Al4GaN5 (I4/m, no. 87) by SevenNet-l3i5 (machine-learned potential) => volume 9 Å³/atom